{"formula": "Sr2Pt4As3", "sg": "I-4m2", "xc": "DFT (r2SCAN)", "bulk modulus [GPa]": 111}
{"formula": "SD-Li2PO2N", "xc": "DFT (r2SCAN)", "bulk modulus [GPa]": 95}
{"formula": "GdPtP", "sg": "P-6m2, hexagonal", "xc": "DFT (r2SCAN)", "bulk modulus [GPa]": 134}
{"formula": "Rb3W2Cl9", "sg": "P63/mmc", "xc": "r²SCAN+U+rVV10", "bulk modulus [GPa]": 18}
{"formula": "Sc2Mn3Si", "sg": "P63/mmc, hexagonal", "xc": "DFT (r2SCAN)", "bulk modulus [GPa]": 78}
{"formula": "Y2MgIr3Si4", "sg": "P-4m2", "xc": "DFT (r2SCAN)", "bulk modulus [GPa]": 155}
{"formula": "Sr2RuH6", "sg": "Fm-3m, cubic", "xc": "DFT (r2SCAN)", "bulk modulus [GPa]": 52}
{"formula": "LaY2S3", "sg": "Immm, orthorhombic", "xc": "DFT (r2SCAN)", "bulk modulus [GPa]": 94}